Simulation summary

We ran r2SCAN+rVV10 on ordered Hg0.5Zn0.5SnSb2 in I-4 and found that its heat of formation is -0.02 eV per atom.

When Sc4C5 in P2/m is calculated with r2SCAN+rVV10, the heat of formation is -0.57 eV per atom.

When Sc5As4S in Immm is calculated with r2SCAN, the heat of formation is -1.72 eV per atom.

We ran r2SCAN+rVV10 on Th3P4-type La3Te4 and found that its heat of formation is -1.87 eV per atom.

When ordered CdTe0.8S0.2 in Imm2 is calculated with r2SCAN+rVV10, the heat of formation is -0.55 eV per atom.

We ran r2SCAN on Tl3GeF7 in P4/mbm and found that its heat of formation is -2.34 eV per atom.

When Al4Ca in I4/mmm is calculated with r2SCAN, the heat of formation is -0.22 eV per atom.

We ran r2SCAN on Al72PO72N23 in P3m1 and found that its heat of formation is -2.75 eV per atom.

When MoZnO4 in P2/c is calculated with r2SCAN+U, the heat of formation is -1.90 eV per atom. Experiment gives MoZnO4 (P-1) a formation enthalpy of -1139.7 kJ/mol.

When petedunnite (CaZnSi2O6) in C2/c is calculated with HSEsol, the heat of formation is -2.83 eV per atom.

When Sc2CS in R-3m is calculated with HSE06, the heat of formation is -1.50 eV per atom.

When LiAg14In in Amm2 is calculated with r2SCAN, the heat of formation is -0.04 eV per atom.

When AgSr in Pnma is calculated with r2SCAN, the heat of formation is -0.29 eV per atom.

We ran r2SCAN on ReCd3O6 in P2_1/c and found that its heat of formation is -1.44 eV per atom.

When Ni8PbTl7Na8F48 in P312 is calculated with HSE06, the heat of formation is -2.30 eV per atom.

When BaRu4Sb12 in Im-3 is calculated with r2SCAN, the heat of formation is -0.39 eV per atom.